First-principles data

Formula & Symmetry & System & Functional & Remark & Result & experimental value \\
\hline
hexagonal NbNi2 intermetallic & P63/mmc & (10-10) surface, thickness t = 4.1 Å & hybrid DFT (HSE06) & - & WF 4.0 eV & - \\
TaNi3 & Pm-3n & Cu substituting for Ni, 1 in 24 & r2SCAN+rVV10 & - & near-Fermi-level density of states (DOS, window half-width ≈ 0.4 eV) 0.790 states/eV per atom & - \\
orthorhombic magnesium yttrium oxide (MgY2O4) & Imma & neutral Mg monovacancy, 28-atom simulation cell & mBJ & - & net μ_spin per cell 2 μB; largest atomic spin magnetic moment 0.488 μB & - \\
CuAl2-type dichromium boride & - & O at the B position, 12.5% O doping & DFT (r2SCAN) & - & near-Fermi-level density of states (DOS, window half-width ≈ 0.4 eV) 0.791 states/eV per atom & - \\
triclinic sodium gold lead telluride (NaAuPbTe2) & P-1 & neutral Te monovacancy, 30-site supercell, all Δμ = 0 relative to the elemental phases & DFT (r2SCAN) & - & E_f 1.8 eV & - \\
Mg2Pt3Al & Cmmm & (010) surface, 18.5 Å film & DFT (LDA) & - & near-Fermi-level density of states (DOS, window half-width ≈ 0.2 eV) 0.322 states/eV per atom & - \\
tetragonal La2MnReIn10 intermetallic & I4/mmm & - & DFT (r2SCAN) & - & total magnetic moment per atom 0.2 μ_B/atom & - \\
monoclinic C4TaTiWZr & Cm & - & DFT (LDA) & doubtful: it includes the strain energy of another functional's geometry & ΔHf -0.6 eV/atom & - \\
cubic LaYAgZn intermetallic & F-43m & - & DFT (PBEsol) & - & bulk elastic modulus 62 GPa & - \\
orthorhombic BaLaNO & Pmc21 & neutral O monovacancy, 32-site supercell, all Δμ = 0 relative to the elemental phases & PBEsol+D3(BJ) & doubtful: it includes the strain energy of another functional's geometry & E_f 6.1 eV & - \\
rhombohedral ordered ScP0.5As0.5 (11-20) & R-3m & thickness t = 9.4 Å & hybrid DFT (HSE06) & - & near-Fermi-level density of states (DOS, window half-width ≈ 0.2 eV) 0.196 states/eV per atom & - \\
tetragonal lanthanum platinum aluminum silicide (LaPtAlSi2) & I4mm & - & DFT (r2SCAN) & - & near-Fermi-level density of states (DOS, window half-width ≈ 0.4 eV) 0.314 states/eV per atom & - \\
Cs2In2As2O & C2/m & - & DFT (PBEsol) & - & ΔHf -0.8 eV/atom & - \\
orthorhombic magnesium tantalum nitride (MgTa2N4) & Cmcm & neutral H interstitial, 42-site supercell, all Δμ = 0 relative to the elemental phases & PET-OMat-S (machine-learned potential) & - & E_f -0.1 eV & - \\
Ti & R-3m & (11-20) surface, 7.2 Å film & hybrid DFT (HSE06) & doubtful: it includes the strain energy of another functional's geometry & surface energy per unit area 2.0 J m⁻² & Ti (phase not stated): mean surface energy = 1.7 J/m² (high temperature, printed temperature unit doubtful) \\
monoclinic ordered Cs0.5Rb0.5SbS2 (100) & C2 & thickness t = 15.8 Å & hybrid DFT (HSE06) & - & average nearest-neighbor distance 2.639 Å; slab thickness between the outermost nuclei 14.27 Å; minimum distance between any two atoms 2.390 Å & - \\